DFT-r2SCAN run on Zn segregated at the Σ9 (114)[11̄0] symmetric tilt grain boundary in bcc W, substituting on the most open W site, one solute atom per 0.85 nm² (remark: this method missed its lab check) finished: impurity segregation energy with respect to the substitutional position in bulk W (negative = attractive) = -0.63 eV